Simulation summary

With HSE06, we obtain for Zn₁₀S₂TeSe₇ (space group P1) (dopants far apart) a cell parameter a of 10.64 Å, a unit-cell edge length b of 10.64 Å, a lattice constant c of 10.64 Å and a shortest Te–Te distance of 6.965 Å.
With HISS, we obtain for Ir(Y)× in ZnIr₃Y₂ (space group R-3m) (calculated in a cell of 24 atoms) an average DOS within approximately ±0.4 eV of the Fermi level of 0.546 states/eV per atom.
Calculations on Ti(Ga) in GaIn₃P₃As (space group Amm2) (1 in every 4 substituted) with DD-r2SCANH yield a calculated energy separation between the highest filled and lowest empty states of 1.253 eV, a total magnetization of the cell of 1 μ_B and a largest local spin magnetic moment μ_spin of 0.843 μ_B.
Calculations on Hf4ZrC4 (space group I4/m) with r2SCAN yield a cell parameter a of 7.397 Å and a lattice constant c of 4.618 Å.
Calculations on a Rh₂NbCa(110) slab (space group P4/mmm) (8.9 Å thick) with rev-vdW-DF2 yield an E_vac − E_F of 3.75 eV.
With PBEsol+DMFT, we obtain for Pb(Al) in Heusler AlCo₂Ta (1 in every 8 substituted) a max. long-lived d moment (PM state) of 0.497 μ_B and a largest equal-time local magnetic moment of any d shell of 1.460 μ_B.
Calculations on PbTe₃ (space group P4/mmm) with PET-MAD-S 1.6 (machine-learned potential) yield an average volume per atom of 33.9 Å³ per atom.
With rVV10, we obtain for V(Se)× (site 6 of 6) in BiSb₅Se₆Te₃ (space group P1) (30-atom supercell, elemental reference states) a ΔE_f of 1.47 eV.